Computed values

With DFT-PBEsol, we obtain for Fe₂Pd₃Ni₃ [Pmmm] a lattice constant a of 3.635 Å, a lattice constant b of 3.707 Å and a lattice constant c of 7.346 Å.